Formula & Symmetry & System & Theory & Remark & Result \\
\hline
Ca2(Se2O5)(SeO3) & P-1, no. 2 & positive charge carriers (holes) & HSE06 with spin–orbit coupling & The holes are so heavy that they may hop rather than move in bands, which the calculation assumes & thermoelectric power (TEP) at 300 K with doping of 1e+18 per cubic centimetre 721 uV/K; thermoelectric power (TEP) at 300 K with doping of 1e+19 per cubic centimetre 522 uV/K; thermoelectric power (TEP) at 300 K with doping of 1e+20 per cubic centimetre 325 uV/K; thermoelectric power (TEP) at 300 K with doping of 1e+21 per cubic centimetre 130 uV/K \\
Li5NbO5 & C2/c & electrons & r2SCAN with spin–orbit coupling & - & thermoelectric power (TEP) at 300 K with doping of 1e+18 per cubic centimetre -487 uV/K; thermoelectric power (TEP) at 300 K with doping of 1e+19 per cubic centimetre -291 uV/K; thermoelectric power (TEP) at 300 K with doping of 1e+20 per cubic centimetre -121 uV/K; thermoelectric power (TEP) at 300 K with doping of 1e+21 per cubic centimetre -51 uV/K \\
copper(I) azide (CuN3) & I41/amd, no. 141 & CB electrons & r2SCAN with spin–orbit coupling & The undoped crystal's own electrons and holes change the coefficient by 10 μV/K or more up to 10¹⁸ per cm³ at 900 K, and the second set's often at heavier doping and lower temperature too. Those values hang on the gap, and on giving electrons and holes the same relaxation time. r2SCAN usually makes a gap too narrow. HSE06 gives these bands a gap of 2.03 eV & thermoelectric power (TEP) at 300 K with doping of 1e+18 per cubic centimetre -446 uV/K; thermoelectric power (TEP) at 300 K with doping of 1e+19 per cubic centimetre -267 uV/K; thermoelectric power (TEP) at 300 K with doping of 1e+20 per cubic centimetre -160 uV/K; thermoelectric power (TEP) at 300 K with doping of 1e+21 per cubic centimetre -81 uV/K \\
CdO & P63mc & electrons & r2SCAN with spin–orbit coupling & The undoped crystal's own electrons and holes change the coefficient by 10 μV/K or more up to 10¹⁸ per cm³ at 300 K, up to 10¹⁹ at 600 K and up to 10¹⁹ at 900 K, and the second set's often at heavier doping and lower temperature too. Those values hang on the gap, and on giving electrons and holes the same relaxation time. r2SCAN usually makes a gap too narrow. HSE06 gives these bands a gap of 1.03 eV & thermoelectric power (TEP) at 300 K with doping of 1e+18 per cubic centimetre -121 uV/K; thermoelectric power (TEP) at 300 K with doping of 1e+19 per cubic centimetre -57 uV/K \\
orthorhombic MgSiN2 & Pna21 & electrons & HSE06 with spin–orbit coupling & - & thermoelectric power (TEP) at 300 K with doping of 1e+18 per cubic centimetre -364 uV/K; thermoelectric power (TEP) at 300 K with doping of 1e+19 per cubic centimetre -178 uV/K; thermoelectric power (TEP) at 300 K with doping of 1e+20 per cubic centimetre -51 uV/K \\
sodium niobium oxide (NaNbO3) & R3c, no. 161 & CB electrons & r2SCAN with spin–orbit coupling & - & thermoelectric power (TEP) at 300 K with doping of 1e+18 per cubic centimetre -612 uV/K; thermoelectric power (TEP) at 300 K with doping of 1e+19 per cubic centimetre -416 uV/K; thermoelectric power (TEP) at 300 K with doping of 1e+20 per cubic centimetre -231 uV/K; thermoelectric power (TEP) at 300 K with doping of 1e+21 per cubic centimetre -114 uV/K \\
aluminium oxychloride (AlOCl) & Pmmn, no. 59 & positive charge carriers (holes) & r2SCAN with spin–orbit coupling & - & thermoelectric power (TEP) at 300 K with doping of 1e+18 per cubic centimetre 682 uV/K; thermoelectric power (TEP) at 300 K with doping of 1e+19 per cubic centimetre 484 uV/K; thermoelectric power (TEP) at 300 K with doping of 1e+20 per cubic centimetre 288 uV/K; thermoelectric power (TEP) at 300 K with doping of 1e+21 per cubic centimetre 104 uV/K \\
Ba3Al4O9 & P-1 & electrons & HSE06 with spin–orbit coupling & - & thermoelectric power (TEP) at 300 K with doping of 1e+18 per cubic centimetre -389 uV/K; thermoelectric power (TEP) at 300 K with doping of 1e+19 per cubic centimetre -200 uV/K; thermoelectric power (TEP) at 300 K with doping of 1e+20 per cubic centimetre -61 uV/K \\
stannite Ag2CdGeSe4 & I-42m & electrons & HSE06 with spin–orbit coupling & - & thermoelectric power (TEP) at 300 K with doping of 1e+18 per cubic centimetre -210 uV/K; thermoelectric power (TEP) at 300 K with doping of 1e+19 per cubic centimetre -72 uV/K; thermoelectric power (TEP) at 300 K with doping of 1e+20 per cubic centimetre -22 uV/K \\
HgZnSe2 & Pna21 & holes & r2SCAN with spin–orbit coupling & The undoped crystal's own electrons and holes change the coefficient by 10 μV/K or more up to 10¹⁸ per cm³ at 600 K and up to 10¹⁹ at 900 K, and the second set's often at heavier doping and lower temperature too. Those values, of which some even have their sign reversed, hang on the gap, and on giving electrons and holes the same relaxation time. r2SCAN usually makes a gap too narrow. HSE06 gives these bands a gap of 0.96 eV & thermoelectric power (TEP) at 300 K with doping of 1e+18 per cubic centimetre 464 uV/K; thermoelectric power (TEP) at 300 K with doping of 1e+19 per cubic centimetre 278 uV/K; thermoelectric power (TEP) at 300 K with doping of 1e+20 per cubic centimetre 128 uV/K; thermoelectric power (TEP) at 300 K with doping of 1e+21 per cubic centimetre 44 uV/K \\
Pb3ZrTi2O9 & Pmm2 & electrons & r2SCAN with spin–orbit coupling & - & thermoelectric power (TEP) at 300 K with doping of 1e+18 per cubic centimetre -633 uV/K; thermoelectric power (TEP) at 300 K with doping of 1e+19 per cubic centimetre -435 uV/K; thermoelectric power (TEP) at 300 K with doping of 1e+20 per cubic centimetre -238 uV/K; thermoelectric power (TEP) at 300 K with doping of 1e+21 per cubic centimetre -55 uV/K \\
ZnP2 & Pna21 & holes & HSE06 with spin–orbit coupling & - & thermoelectric power (TEP) at 300 K with doping of 1e+18 per cubic centimetre 558 uV/K; thermoelectric power (TEP) at 300 K with doping of 1e+19 per cubic centimetre 363 uV/K; thermoelectric power (TEP) at 300 K with doping of 1e+20 per cubic centimetre 192 uV/K; thermoelectric power (TEP) at 300 K with doping of 1e+21 per cubic centimetre 88 uV/K \\